DFT results

Formula & Symmetry & System & Theory & Result \\
\hline
Cu2NbAs2 & P-3m1 & - & PBEsol+DMFT & computed VBM–CBM gap 0.0 eV \\
CsCl-type MnNi & - & ε = +4.5% along [001], all other strain components zero & r2SCAN & magnetization M 2.4 μB per atom \\
W2YB6 & P6/mmm & - & r2SCAN & ρ_calc 10.04 g cm⁻³; average nearest-neighbour interatomic distance 1.972 angstrom; lattice parameter along the a axis 5.332 angstrom; c 3.503 angstrom; average W-site bond length (12 nearest neighbors) 2.483 angstrom \\
PdTe5 & P2/m & under +5.4% shear between [100] and [010] & r2SCAN & computed VBM–CBM gap 0.0 eV \\